| Crystal | Space group | Case | Functional | Remark | Result |
|---|---|---|---|---|---|
| cubic La₂O₃ | Ia-3, no. 206 | Ruᵢ defect | r2SCAN with HSE06 band edges | a lower state may be missing | ZPL energy for electron capture by the +3 charge state 3.20 eV; relaxation energy for electron capture in charge state +3 0.99 eV; mean phonon energy of the q → q − 1 electron-capture transition with q = +3 48 meV; Huang–Rhys factor S (lower bound, electron capture, q = +3) 20.6; classical activation energy for non-radiative electron capture by a centre of charge +3 1.23 eV; luminescence band width at 300 K for capture of an electron by the defect with charge +3 0.60 eV |
| Al₃InP₄ | P-43m, no. 215 | Hf_Al defect, ordered alloy | r2SCAN with HSE06 band edges + a polaron self-interaction correction | this method missed its lab check on levels | zero-phonon line (ZPL) for hole capture at q = 0 1.84 eV; E_rel (h⁺ capture at q = 0) 0.13 eV; FWHM at 300 K of the luminescence from hole capture by a centre of charge 0 0.19 eV |
| alpha-GeSe | Pnma, no. 62 | Pdᵢ defect | HSE | a lower state may be missing; a charge may not be stable; this method missed its lab check on levels | ZPL energy for electron capture by the +1 charge state 0.99 eV |
| Al₄Sb₃As | P-43m, no. 215 | Ca_Al defect, ordered alloy | HSE | not converged with the cell's size; not checked against measurements | ZPL energy for electron capture by the 0 charge state 1.25 eV; relaxation energy for electron capture in charge state 0 0.28 eV; mean phonon energy of the q → q − 1 electron-capture transition with q = 0 21 meV; classical activation energy for non-radiative electron capture by a centre of charge 0 0.86 eV; peak emission energy E_em for electron capture at charge 0 (if radiative) 0.97 eV; luminescence band width at 300 K for capture of an electron by the defect with charge 0 0.29 eV |
| ZnMgO₂ | Pmc2₁, no. 26 | Mn_Mg defect, ordered alloy | r2SCAN with HSE06 band edges | this method missed its lab check on levels | zero-phonon line (ZPL) for hole capture at q = 0 1.96 eV |
| Ge₄SeS₃ | P-1, no. 2 | W_Ge defect, ordered compound, not a random alloy, Wyckoff site 2i, 3 × S at d_avg = 2.44 Å | r2SCAN+rVV10 with HSE06 band edges | - | zero-phonon line (ZPL) for hole capture at q = -1 0.93 eV; E_rel (h⁺ capture at q = -1) 0.25 eV; average phonon energy ⟨ħω⟩ for hole trapping at a defect of charge -1 26 meV; lower bound on the electron–phonon coupling strength (Huang–Rhys S) for hole capture at defect charge -1 9.8; classical hole capture barrier from the configuration coordinate diagram (initial charge -1) 0.46 eV; FWHM at 300 K of the luminescence from hole capture by a centre of charge -1 0.28 eV |
| AlGa₃P₄ | P-43m, no. 215 | Bi_Ga defect, ordered alloy | DD-RSH-CAM | - | zero-phonon line (ZPL) for hole capture at q = 0 1.23 eV; E_rel (h⁺ capture at q = 0) 0.15 eV; average phonon energy ⟨ħω⟩ for hole trapping at a defect of charge 0 40 meV; lower bound on the electron–phonon coupling strength (Huang–Rhys S) for hole capture at defect charge 0 3.7; classical hole capture barrier from the configuration coordinate diagram (initial charge 0) 2.02 eV; peak emission energy E_em for hole capture at charge 0 (if radiative) 1.08 eV |
| rhombohedral TiBaO₃ | - | Sb_Ba defect | r2SCAN with HSE06 band edges | - | ZPL energy for electron capture by the +3 charge state 2.94 eV; relaxation energy for electron capture in charge state +3 1.04 eV; mean phonon energy of the q → q − 1 electron-capture transition with q = +3 58 meV; Huang–Rhys factor S (lower bound, electron capture, q = +3) 17.9; classical activation energy for non-radiative electron capture by a centre of charge +3 0.86 eV; luminescence band width at 300 K for capture of an electron by the defect with charge +3 0.65 eV |
| 2H-MoSe₂ | - | Ba_Mo defect | HSE | - | zero-phonon line (ZPL) for hole capture at q = -2 0.90 eV; E_rel (h⁺ capture at q = -2) 0.01 eV; peak emission energy E_em for hole capture at charge -2 (if radiative) 0.89 eV; FWHM at 300 K of the luminescence from hole capture by a centre of charge -2 0.06 eV |
| rhombohedral YOF | R-3m, no. 166 | Ni_Y defect | r2SCAN with HSE06 band edges | this method missed its lab check on levels | ZPL energy for electron capture by the 0 charge state 4.27 eV; relaxation energy for electron capture in charge state 0 1.27 eV; mean phonon energy of the q → q − 1 electron-capture transition with q = 0 63 meV; Huang–Rhys factor S (lower bound, electron capture, q = 0) 20.2; classical activation energy for non-radiative electron capture by a centre of charge 0 1.76 eV; luminescence band width at 300 K for capture of an electron by the defect with charge 0 0.73 eV |
| YAG (Al₅Y₃O₁₂) | Ia-3d, no. 230 | Fe_Y defect | HSE | this method missed its lab check on levels | ZPL energy for electron capture by the 0 charge state 3.20 eV; relaxation energy for electron capture in charge state 0 1.10 eV; mean phonon energy of the q → q − 1 electron-capture transition with q = 0 71 meV; Huang–Rhys factor S (lower bound, electron capture, q = 0) 15.5; classical activation energy for non-radiative electron capture by a centre of charge 0 0.99 eV; peak emission energy E_em for electron capture at charge 0 (if radiative) 2.09 eV |